Simulation summary

tetragonal dizirconium silicide [I4/mmm] by PBEsol => density of states within about 0.2 eV of the Fermi level 0.563 states/eV per atom, energy relative to the I4/mcm structure 84.71 meV/atom
tetragonal Sr2CuO2ClI [I4mm] by PBEsol => density of states within about 0.2 eV of the Fermi level 0.131 states/eV per atom
orthorhombic TaCu2 [Immm], on the lattice of VCu2 by r2SCAN => density of states within about 0.2 eV of the Fermi level 0.306 states/eV per atom, mean Fermi velocity 5.789 10⁵ m/s
Pb2SiC [R3m] by r2SCAN+rVV10 => density of states within about 0.2 eV of the Fermi level 0.286 states/eV per atom
monoclinic PtAg2Au2 [Cm], on the lattice of PtCd2Ag2 by AM05 => density of states within about 0.2 eV of the Fermi level 0.321 states/eV per atom
B2 IrAl [Pm-3m] by revTPSS => density of states within about 0.2 eV of the Fermi level 0.282 states/eV per atom, mean Fermi velocity 4.376 10⁵ m/s
UNI, 2D sheet by PBEsol (remark: doubtful) => density of states within about 0.2 eV of the Fermi level 1.369 states/eV per atom, spin polarisation near the Fermi level 99.73 %, largest spin moment on one atom 1.517 μB
tetragonal HfW2CrN2 [P4mm] by PBEsol => density of states within about 0.2 eV of the Fermi level 0.351 states/eV per atom